| crystal | space group | system | method | QTAIM atomic charge of Sn in the ground state [e] |
|---|---|---|---|---|
| monoclinic HfO2 | P21/c | Lu on Hf's site next to Sn on Hf's site, charge -1, atom: Sn with 7 O at 2.00 to 2.52 Å, part of the defect | DFT (r2SCAN) | 2.56 |